compound & space group & system & functional & remark & result \\
\hline
hexagonal BN & - & (Si(B)–B(N)) defect complex, at the measured lattice, charge 0, spin 1/2, about Cs symmetry, nucleus: N with 3 B at 1.43 to 1.46 Å, 2.73 Å from the atom with the most spin, mean of 2 alike & DFT-HSE06 & - & ¹⁴N A-tensor eigenvalue of smallest magnitude -0.70 MHz; intermediate-magnitude principal value of the ¹⁴N hyperfine tensor -1.06 MHz; largest-magnitude principal component of the nitrogen-14 hyperfine interaction 1.59 MHz; core-polarization correction to the ¹⁴N Fermi-contact hyperfine coupling -0.79 MHz \\
hexagonal GaN & - & Re(Ga), charge +2, spin 1, about C3v symmetry, nucleus: N with 4 Ga at 1.93 to 1.96 Å, 3.77 Å from the atom with the most spin, mean of 6 alike & DFT-HSE06 & - & ¹⁴N A-tensor eigenvalue of smallest magnitude 0.52 MHz; intermediate-magnitude principal value of the ¹⁴N hyperfine tensor 0.64 MHz; largest-magnitude principal component of the nitrogen-14 hyperfine interaction 1.00 MHz; core-polarization correction to the ¹⁴N Fermi-contact hyperfine coupling -0.10 MHz \\
the reaction ZrF4* + AlI3* → AlFI3* + ZrF3* on Al-terminated D023-ZrAl3(110) & - & - & rev-vdW-DF2 & close to its periodic image, so may depend on the cell's size; further bonds break past the saddle & length of the breaking Zr-F bond in the transition state 2.89 angstrom; forming F-Al bond distance at the TS 1.98 angstrom; transition-state imaginary-mode wavenumber with immobile slab atoms, sign dropped 44 1/cm; transition-state net Bader charge of the adsorbate -2.29 e; zero-point energy correction to the forward activation energy -0.03 eV \\
gas-phase protolysis SiH3N(CH3)2 + CH3C(O)OH → SiH2(N(CH3)2)(OC(CH3)(O)) + H2 & - & - & transition-state theory with Eckart tunneling on r²SCAN-D4//ωB97X-D3(BJ) & the same calculation in ωB97M-V missed its lab check on rates & log₁₀[k∞(100 °C)/(cm³ molec⁻¹ s⁻¹)] -23.3; log₁₀[k∞(200 °C)/(cm³ molec⁻¹ s⁻¹)] -21.7; log₁₀[k∞(300 °C)/(cm³ molec⁻¹ s⁻¹)] -20.7; log₁₀[k∞(400 °C)/(cm³ molec⁻¹ s⁻¹)] -19.9 \\
TiSi2 & Fddd, no. 70 & freestanding 2.98 nm (001) film, with a the shortest axis and c the longest, 14 atomic layers, with 5.1 N atoms/nm² adsorbed in an ordered layer on the top face & PBEsol on rescaled r²SCAN geometries & this method missed its lab check on elements' work functions & work function Φ averaged over both faces 4.05 eV \\
In vacancy near the Al2O3/InP(001) interface with In termination & - & 1.2 Å into the InP from interface 1, the upper cation-terminated (001) face of InP against Al2O3, at a site bonded to 2 O + 2 P & DFT-HSE06 & one site in one model; this method missed its lab check & A_iso(P-31) at the site of maximum spin density, q = -2 205.0 MHz \\
O migration (outward) at PtSi(011) (Si termination) & - & axes b < a < c, 1.3 O atoms/nm², from its most stable site up to 2.37 Å deep to that on the surface & BEEF-vdW on rescaled rev-vdW-DF2 geometries & not checked against measurements; metastable, as a structure with a displaced host atom lies lower; the saddle leads to a state with a displaced host atom & energy barrier for the entire pathway, neglecting zero-point vibrational energy 1.08 eV \\
2H-WS2 & P63/mmc, no. 194 & (C(S)–C(S)) defect complex, 2H polytype, at the measured lattice, charge -1, D3h symmetry, local vibrational mode: the 2nd highest of 5, shared by the defect's C and C, 2-fold degenerate & DFT-r2SCAN & - & mode frequency (harmonic) 690 1/cm; harmonic mode frequency computed with fewer finite displacements for comparison across exchange-correlation functionals 692 1/cm; harmonic frequency with both ¹²C atoms of the defect replaced by ¹³C 663 1/cm \\
amorphous InGaZnO4 with 6.9 OH per nm² & - & band of the symmetric Zn-O stretch of O bonded to Al and two Zn (mixed with the Zn-O stretch of OH bonded to two Zn; In-O stretch of OH bonded to Al and In; one mode per cell) at the reacting site after the step O-AlCl2* + H2O → O-AlCl(OH)* + HCl (earlier: AlCl3 monomer binds at O-H and loses Cl as HCl), 1.2 nm² cell & DFT-PBEsol & one small patch, and a learned potential made the glass; the product may have lower forms & average bond length for the stretching mode 1.926 angstrom \\
near-interfacial O_i defect in an a-Al2O3/a-InGa3Zn2O8 stack & - & 2.4 Å into the amorphous Al2O3 from interface 1, bonded to 3 Al + 1 O at charge 0, bonded to 4 Al at charge -2 & HISS & one site in one model; the same calculation in HSE06 missed its lab check & effective correlation energy U (negative for negative-U behavior), charge state -1 -0.67 eV \\
reaction Ta((CH3)3CN)(HN(CH3)2)(N(CH3)2)2(NH)* → Ta((CH3)3CN)(N(CH3)2)2(NH)* + HN(CH3)2* on N-terminated ε-TaN(10-11) & - & - & optB88-vdW//rev-vdW-DF2 & this method puts whole depositions too far uphill & reaction energy with each species adsorbed separately -1.73 eV \\
cubic Y2O3 & Ia-3, no. 206 & (V(O)–Ge(Y)) defect complex, charge 0, spin 1/2, on the Y site with 6 O at a mean 2.28 Å, about C1 symmetry, nucleus: O with 3 Y at 2.14 to 2.23 Å, 3.0 Å from the atom with the most spin & DFT-HSE06 & this charge is never the stable one & isotropic ¹⁷O hyperfine constant A_iso -30.4 MHz; uniaxial hyperfine constant b of the oxygen-17 nucleus (A∥ = a + 2b) -5.85 MHz; electric quadrupole interaction constant eQV_zz/h of O-17 -1.51 MHz; nuclear quadrupole coupling asymmetry η 0.84; atomic spin population (Voronoi partitioning) 0.052 electrons; PAW-sphere s spin population of the atom 0.004 electrons \\
rearranged form of hydroxylated hexagonal La2O3(0001), with OH, after replacing 5.0 OH per nm² by Cl & - & reaction OH(surface) + HCl(g) → Cl(surface) + H2O(g), 1.20 nm² cell & rev-vdW-DF2//r²SCAN+rVV10 & not checked against measurements; a rebuilt layer, which a real surface needn't reach & coverage-averaged reaction energy, 2.5 nm⁻² → this coverage -0.70 eV \\
Zn at the Σ11 (113) symmetric tilt grain boundary about [1-10] in bcc Mo & - & one solute atom per 0.99 nm² & DFT-r2SCAN & this method missed its lab check & E_seg,min (from a bulk Mo substitutional site, negative if bound) -0.72 eV \\
Si3N4-on-silicon system with (111) substrate orientation & - & Si atom (bonded to 4 N at 1.71 to 1.76 Å; 3.2 Å from the defect's centre; 4.7 Å into the amorphous Si3N4 from the interface) at an N vacancy (charge +1; 3.6 Å into the amorphous Si3N4 from the interface) in a stack & PBEsol ΔSCF on HSE06 geometries & atoms' shifts narrowly missed their lab check; one small model of the interface; atoms move off their sites; the frozen core made Si's shifts 12% too large in test molecules & change in the same atom's Si 2p binding energy on introducing the defect 0.53 eV; initial-state term of ΔEB(Si 2p) relative to the same atom in the defect-free model 0.44 eV; final-state contribution to the Si 2p core-level shift relative to the same atom without the defect 0.09 eV \\
a-GaZnO (Ga:Zn = 1:2) & - & Zn atom (bonded to 4 O; 2.42 Å from the defect) at interstitial H (charge +1; as a hydroxyl; nearest metals Ga at 2.4 Å, Zn at 2.4 Å, Zn at 2.5 Å, Zn at 2.9 Å and Zn at 3.0 Å) & DFT-r2SCAN & such values missed their lab check; a learned potential made the glass; includes a lasting rearrangement of the glass & ⁶⁷Zn NMR quadrupolar coupling parameter C_Q -12.8 MHz; asymmetry parameter of the nuclear quadrupole interaction 0.32 \\